{"compound": "As3 B5 N2", "space_group": "Imm2", "system": "on the lattice of B5N2P3", "method": "PBE", "density of electronic states g(E) within roughly 0.2 eV on either side of the Fermi level [states/eV per atom]": 0.023}
{"compound": "CdMnVO4", "space_group": "Cmcm", "method": "PBE+U", "a [Å]": 6.069, "b-axis length [Å]": 9.387, "cell parameter along the c axis [Å]": 6.745}
{"compound": "Cr2 O6 Sn1 Sr1", "space_group": "Amm2", "method": "r2SCAN", "magnetic moment per atom [μ_B/atom]": 0.53}
{"compound": "Co6 In16 Rh1 Zr6", "space_group": "Fm-3m", "method": "PBE", "formation energy [eV per atom]": -0.10}
{"compound": "La2Lu2N3F3", "space_group": "Pm", "system": "-2% biaxial strain in the (001) plane", "method": "r2SCAN", "electron effective mass m* [m₀]": 0.77}
{"compound": "Se5 Te3 W4", "space_group": "P3m1", "method": "optB86b-vdW", "electron effective mass m* [m₀]": 0.48}
{"compound": "HfCoNi2Si4", "space_group": "Pm", "system": "+1.6% uniaxial strain along [100]", "method": "PBE", "density of electronic states g(E) within roughly 0.2 eV on either side of the Fermi level [states/eV per atom]": 0.523, "strain energy per atom [meV per atom]": 1.420, "applied uniaxial stress (σ > 0 for tension) [GPa]": 2.075}
{"compound": "Al1 Cu3 In2 O6", "space_group": "C2/m", "system": "+3% biaxial strain in the (001) plane, other dimensions held", "method": "SevenNet-0 (machine-learned potential)", "strain energy per atom [meV per atom]": 23.91, "direction-averaged in-plane stress σip (positive for tension) [GPa]": 9.304}